First-principles data

scalar-relativistic Hartree-Fock run on isolated neutral S–Mn atom pair, lowest electronic state found, spin-unrestricted (remark: unlike r2SCAN's) finished: net number of unpaired electrons at 0.7 Å = 1, net number of unpaired electrons at 0.9 Å = 3, net number of unpaired electrons at 1 Å = 5
PBE0-D3(BJ) run on the gas-phase reaction TaEtCl4 → TaCl4 + Et finished: d(Ta-C) to the leaving ligand in the reactant = 2.138 angstrom, Wiberg-Mayer bond order to the leaving group (total) = 0.91, relaxed force constant of the cleaved bond, before cleavage = 200 N/m, net Bader charge on the leaving group in the reactant = -0.31 e, ΔE_elec for dissociation into unrelaxed fragments = 316 kJ/mol
hybrid DFT (HSE06) run on bixbyite In2O3 (Ia-3), Li on In's site, charge -1, spin 1/2, on the In site with 6 O at a mean 2.19 Å, about C1 symmetry, nucleus: In with 6 O at 2.13 to 2.26 Å, 2.26 Å from the atom with the most spin (remark: this charge is never the stable one; the isotropic part lacks core polarization) finished: isotropic part of the ¹¹⁵In hyperfine interaction = -67.6 MHz, b(¹¹⁵In) (A∥ = a + 2b) = -2.40 MHz
RPBE on rescaled r2SCAN geometries run on TiSi2 (Fddd), free-standing 0.64 nm thick (001) film, with a the shortest axis and c the longest, 3 atomic layers, with 5.1 F atoms/nm² adsorbed in an ordered layer on the top face, 300 K, current along [100] (remark: not checked against measurements; functionals differ widely on its moments) finished: ballistic-limit G/W = 3.67 G₀/nm, area-normalized ballistic conductance = 0.440 ×10¹⁵ S/m², ratio of ballistic conductance per cross-sectional area to that of the bulk = 0.666, σ/σ_bulk (same constant τ) = 0.335, G_bal/G_bal,clean along the same crystal direction = 0.709
CCSD(T)//ωB97X-D3(BJ) run on gas-phase dissociative electron attachment e⁻ + Re(OMe) → Re + OCH3⁻ (remark: not checked against measurements) finished: thermodynamic threshold (T = 0 K) = 1.18 eV
r2SCAN+rVV10 run on bare Mo(110), dicarbonyl(methylcyclopentadienyl)(nitrosyl)molybdenum adsorbed on a full inhibitor layer of bis(dimethylamino)dimethylsilane (bound by SiMe2(NMe2)2 → SiC6H17N2* + ½ H2; 2.0 per nm²), 1.54 nm² cell finished: smallest separation between an O atom of the molecule and an H atom of an inhibitor = 2.46 angstrom, z(Mo, precursor) − z(top heavy atom, undisturbed layer) = 1.9 angstrom, Bader net charge of the adsorbate = -0.29 e
RPBE//r2SCAN+rVV10 run on silicon (100) surface in the 2×1 reconstruction with one fluorine atom at each end of every dimer, etch step (*O)(*Si)(*SiF)SiF + HF(g) → (*O)(*SiF)SiF2 + *SiH (HF breaking the Si-Si back bond; O inserted in one of its back bonds), 1.18 nm² cell (remark: not checked against measurements) finished: binding energy of the reactant to the surface (negative if bound) = -0.02 eV, ΔE_rxn from isolated reactants to product = -0.93 eV
harmonic transition-state theory on optB88-vdW//rev-vdW-DF2 run on the reaction cyclo[CH2CH2CH2CHCHCH]* → chd* + H* on Al-terminated RuAl(100), chd: 1,3-cyclohexadiene (remark: the same calculation in rev-vdW-DF2 missed its lab check on barriers) finished: 200 °C forward rate constant, log10(k/s⁻¹) = 0.8, 300 °C forward rate constant, log10(k/s⁻¹) = 2.9, 400 °C forward rate constant, log10(k/s⁻¹) = 4.4, log₁₀(k_−1/s⁻¹), reverse step, per site with θ = 1 for each reacting adsorbate, T = 300 °C = 2.5